Comparing methods with experiment: density

β-K2SO4-type Cs2SeO4 (Pnma)
- lab: 4.4528 g/cm³ (293 K)
- lab: 4.45 g/cm³
- calculated, r2SCAN meta-GGA: 4.44 g/cm³
- calculated, r²SCAN+rVV10: 4.6 g/cm³

β-SrSi2
- lab: 3.51 g/cm³ (α-ThSi2 type, high-pressure high-temperature synthesised form, X-ray diffraction)
- calculated, r2SCAN meta-GGA: 3.496 g/cm³
- calculated, DFT (PBE): 3.465 g/cm³
- calculated, DFT (PBEsol): 3.604 g/cm³

cubic perovskite BaZrO3
- lab: 6.26 g/cm³ (pycnometry)
- calculated, r2SCAN meta-GGA: 6.176 g/cm³
- calculated, DFT (PBEsol): 6.277 g/cm³
- calculated, r²SCANh: 6.22 g/cm³
- calculated, PBE0: 6.23 g/cm³
- calculated, DFT (PBE): 6.067 g/cm³

MoBr3 (P63/mcm)
- lab: 4.89 g/cm³ (hexagonal, 298 K)
- calculated, PBE+D3(BJ): 4.979 g/cm³
- calculated, r²SCAN+U: 4.26 g/cm³
- calculated, r²SCAN+U+rVV10: 4.66 g/cm³
- calculated, r²SCAN+rVV10: 4.85 g/cm³

Ag2Cr2O7 (P-1)
- lab: 4.77 g/cm³
- lab: 4.74 g/cm³ (triclinic)
- calculated, r2SCAN meta-GGA: 4.91 g/cm³
- calculated, r²SCAN+rVV10: 5.11 g/cm³
- calculated, r²SCAN+U: 4.69 g/cm³

Ti4SiC3 (P63/mmc)
- lab: 4.59 g/cm³ (theoretical density from lattice parameters)
- calculated, DFT (PBE): 4.57 g/cm³
- calculated, r2SCAN meta-GGA: 4.59 g/cm³
- calculated, DFT (PBEsol): 4.7 g/cm³

rock-salt YN (Fm-3m)
- lab: 5.89 g/cm³ (X-ray density)
- lab: 5.9 g/cm³
- lab: 5.887 g/cm³ (X-ray)
- calculated, DFT (PBEsol): 5.973 g/cm³
- calculated, r2SCAN meta-GGA: 5.824 g/cm³
- calculated, DFT (PBE): 5.794 g/cm³
- calculated, HSE06 hybrid DFT: 5.87 g/cm³
- calculated, HSEsol: 5.99 g/cm³

BaZnSb2 (I4/mmm)
- lab: 6.12 g/cm³ (SrZnBi2 type, single crystal, X-ray density, X-ray diffraction)
- calculated, r²SCAN+rVV10: 6.23 g/cm³
- calculated, DFT (PBE): 6.04 g/cm³
- calculated, r2SCAN meta-GGA: 6.11 g/cm³
- calculated, optB86b-vdW: 6.26 g/cm³